With r²SCAN, we obtain for the (110) face of Ag1 As1 La2 [Cmcm] (8.0 Å thin film) a mean density of states in a window of roughly ±0.2 eV centred on E_F of 0.897 states/eV per atom.

Calculations on the (001) face of Al6 Ir5 [Immm] (19.0 Å thin film) with r2SCAN+rVV10 yield a mean density of states in a window of roughly ±0.2 eV centred on E_F of 0.271 states/eV per atom.